{"compound": "Ca2AgO2Cl", "space_group": "R-3m", "system": "(10-14) surface", "method": "r²SCAN", "surface energy [J/m2]": 0.65}
{"compound": "(11-20) Cu6Hg3As4S12 surface", "space_group": "R3", "method": "r²SCAN", "surface energy [J/m2]": 0.36}
{"compound": "(112) ordered HfGa0.5Al0.5 surface", "space_group": "C2/m", "method": "r²SCAN", "surface energy [J/m2]": 1.76}
{"compound": "Sc4C3", "space_group": "Cmmm", "method": "HSE06", "calculated band gap [eV]": 0.00}
{"compound": "Cr9Si2O15(CH3)2(BO3)", "space_group": "P-1", "method": "r²SCAN+U+rVV10", "largest atomic moment [μB]": 2.40, "magnetisation [T]": 0.00, "lead of parallel spins over the best other order [meV per magnetic atom]": -89}
{"compound": "Mn2FeVN4", "space_group": "P4/mmm", "system": "neutral N vacancy defect", "method": "r²SCAN", "change of the net moment by a vacancy [μB]": -0.69}
{"compound": "Li15CuNi4(PO4)8", "space_group": "P1", "method": "r²SCAN+U", "energy of formation [eV/atom]": -2.38}
{"compound": "LaCuGe", "space_group": "P-6m2", "method": "r²SCAN", "shear modulus [GPa]": 45, "Young's modulus [GPa]": 114}
{"compound": "(0001) CsSc2S3 surface", "space_group": "P-3m1", "method": "LDA", "work function [eV]": 1.79}
{"compound": "HfMnSi", "space_group": "Pnma", "method": "r²SCAN", "volume [Å³/atom]": 15.6}
{"compound": "In2Ti6N7", "space_group": "P-3m1", "system": "neutral Ti vacancy, Ti-rich", "method": "r²SCAN", "defect formation energy [eV]": 3.20}
{"compound": "Li2Ca2MgSn2Te6", "space_group": "R3m", "method": "r²SCAN", "electronic permittivity by r2SCAN": 10.93}
{"compound": "RbWO3", "space_group": "Fd-3m", "method": "r²SCAN+rVV10", "volume [Å³/atom]": 14.7}
{"compound": "Tc2Ga3Si", "space_group": "P4mm", "method": "r²SCAN", "remark": "the magnetic order is undecided", "largest atomic moment [μB]": 0.44, "magnetisation [T]": 0.09, "size of the spin polarisation at Fermi level [%]": 51, "lead of parallel spins over the best other order [meV per magnetic atom]": 4}
{"compound": "silver molybdate", "space_group": "Cmcm", "lab value": "Ag2MoO4 (Fd-3m): density = 6.18 g/cm³", "method": "r²SCAN+rVV10", "density [g/cm³]": 6.00, "energy above competing phases [meV/atom]": 28, "cohesive energy [eV/atom]": 4.69}
{"compound": "TlScO2(OH)2", "space_group": "Pm", "method": "r²SCAN+rVV10", "density [g/cm³]": 5.76, "energy above competing phases [meV/atom]": 74, "cohesive energy [eV/atom]": 4.66}
{"compound": "Pt2AlGe", "space_group": "Pmc2_1", "method": "r²SCAN", "volume [Å³/atom]": 15.9}
{"compound": "(100) orthorhombic magnesium silicon nitride surface", "space_group": "Pna2_1", "system": "slab: large", "method": "r²SCAN", "adsorption energy of Cl by r2SCAN [eV]": -1.64, "adsorption energy of OH by r2SCAN [eV]": -1.50, "adsorption energy of Cl less that of OH by r2SCAN [eV]": -0.14}
{"compound": "Ti7V2Sn2C7N", "space_group": "P3m1", "method": "r²SCAN", "energy of formation [eV/atom]": -0.86}
{"compound": "AcHf2N3", "space_group": "P-3m1", "method": "r²SCAN", "surface energy of the lowest termination of the easiest face [J/m²]": 1.26, "work function of the lowest termination of the easiest face [eV]": 3.10}
{"compound": "Bi2O3", "space_group": "P-421c", "method": "r²SCAN+rVV10", "net moment [μB/atom]": 0.00}
{"compound": "Pd12ZnSb3", "space_group": "P4/mmm", "system": "neutral Zn vacancy defect", "method": "r²SCAN", "change of the net moment by a vacancy [μB]": 0.00}
{"compound": "(10-1) Rh2SnAs surface", "space_group": "P2_1/m", "method": "r²SCAN+rVV10", "surface energy [J/m2]": 1.66}
{"compound": "Na4MgNiTi2O8", "space_group": "P4/mmm", "method": "r²SCAN+U", "net moment [μB/atom]": 0.00}